At the r²SCAN+rVV10 level, C$_{12}$H$_{12}$CuN$_{4}$O$_{4}$ (space group C2/c) shows a bulk elastic modulus of 17 GPa.

At the r²SCAN level, Sr2Ir2Ge (space group C2/c) shows a spectral reflectance R(λ) at 450 nm of 43 %, a spectral reflectance R(λ) at 550 nm of 45 %, a spectral reflectance R(λ) at 633 nm of 43 % and a spectral reflectance R(λ) at 650 nm of 43 %.

According to r²SCAN+U, Fe2Al9Si4O24 (space group C2/m) has a net magnetization of 0.00 μB/atom.

According to r²SCAN, Cu2AgZn8 (space group C2/m) has an unscreened plasma frequency of 8.34 eV, a root mean square (RMS) electron velocity on the Fermi surface of 13.7 ×10⁵ m/s, a ρ$_{0λ}$ product of 10.1 ×10⁻¹⁶ Ω m², a minimum unscreened plasma frequency of 7.65 eV, a maximum plasma energy ħω_p of 8.69 eV and a resistivity–mean free path product along the best axis of 9.32 ×10⁻¹⁶ Ω m².

At the r²SCAN level, NbNi$_{4}$B$_{2}$ (space group Cmmm) (remark: metallic, and in good metals electrons carry most of the heat) shows a K/μ of 2.04, a longitudinal speed of sound of 7.16 km/s, a transverse elastic wave velocity v$_{t}$ of 3.90 km/s, an average sound velocity of 4.35 km/s, a Debye temp. of 604 K and a minimum lattice thermal conductivity of 1.8 W m-1 K-1.

At the r²SCAN level, MgRu2B2 (space group P4/mbm) shows a partial DOS of Ru 4d states at E$_{F}$ per eV and Ru atom of 0.73 and a partial DOS of B 2p states at E$_{F}$ per eV and B atom of 0.16.

At the r²SCAN+U level, Ba$_{3}$MnHf$_{2}$O$_{9}$ (space group P-3m1) shows a band-gap shift per unit pressure of 53.6 meV/GPa, a calculated bandgap volume deformation potential α$_{V}$ of -9.12 eV, a calculated direct-gap volume deformation potential a$_{V}$ of -9.24 eV, a d ln M/d ln V of 0.71 and a bulk modulus under hydrostatic loading of 170 GPa.

According to r²SCAN, Mg$_{2}$TiPd$_{3}$ (space group P4/mmm) has a ρλ product along the least favorable axis of 10.7 ×10⁻¹⁶ Ω m².

According to r²SCAN, mertieite-II (Pd$_{8}$Sb$_{3}$) has an elastic modulus c$_{11}$ of 207 GPa, an elastic modulus c$_{12}$ of 134 GPa, an elastic modulus c$_{13}$ of 115 GPa, an elastic modulus c$_{33}$ of 183 GPa, an elastic modulus c$_{44}$ of 33.3 GPa and an elastic modulus c$_{14}$ of 8.7 GPa.

At the r²SCAN level, BaSrCuGe2Si (space group Fmmm) shows an unscreened plasma frequency of 1.62 eV, a root mean square (RMS) electron velocity on the Fermi surface of 3.98 ×10⁵ m/s, a ρ$_{0λ}$ product of 77.1 ×10⁻¹⁶ Ω m², a minimum unscreened plasma frequency of 1.24 eV, a maximum plasma energy ħω_p of 1.92 eV and a resistivity–mean free path product along the best axis of 55.0 ×10⁻¹⁶ Ω m².

According to r²SCAN+rVV10, Sn2S3 (space group P21/m) has an in-plane conduction-band effective mass of 0.43 mₑ, an electron density-of-states effective mass of 0.85 mₑ, a N$_{C}$ (300 K) of 2e+19 cm⁻³, a spacing of the two lowest CBs of 0.00 eV, a hole effective mass of 0.36 mₑ and an in-plane m$_{h}$* of 0.41 mₑ.

At the r²SCAN+rVV10 shifted to the HSE06 gap level, chalcopyrite AgGaSe$_{2}$ (space group I-42d) shows a n(E ⊥ c) at 589 nm of 3.02 and a refractive index n$_{c}$ at 589 nm of 2.88. Measurements on it find a refractive index of 2.61 (single crystal, at 5300 nm, in the basal plane, 293 K) and a refractive index of 2.58 (single crystal, at 5300 nm, along c, 293 K).

According to r²SCAN+U+rVV10, Cs$_{2}$TlCrBr$_{6}$ (space group Fm-3m) has a net magnetization of 0.00 μB/atom.

At the r²SCAN level, Mn$_{2}$Fe$_{3}$Al$_{4}$ (space group P-3m1) shows a NN Fe–Fe separation of 2.49 Å, a nearest-neighbour bond length d(Mn–Al) of 2.53 Å, a NN Al–Al separation of 2.57 Å and a nearest-neighbour bond length d(Fe–Al) of 2.58 Å.

At the r²SCAN level, Mg$_{2}$Ir$_{2}$B (space group Cmmm) shows an unscreened Drude plasma energy of 4.75 eV, a minimum unscreened ħω_p over polarizations of 3.65 eV, an energy of the lowest plasmon mode of 1.61 eV, an optical transparency window width ΔE above the plasmon of 0.00 eV, an α$_{s}$ (opaque sample) of 49 % and a daylight transmittance of a 10 nm film of 34 %.

According to r²SCAN shifted to the HSE06 gap, FeU2S5 (space group C2/c, monoclinic) has a n(0) of 3.16, an ε$_{inf}$ of 9.96, an index of refraction n for 589 nm light of 4.00, a long-wavelength birefringence of 0.374, a refractive-index anisotropy at 589 nm of 0.868 and a direct absorption onset at α = 1 μm⁻¹ of 1.85 eV.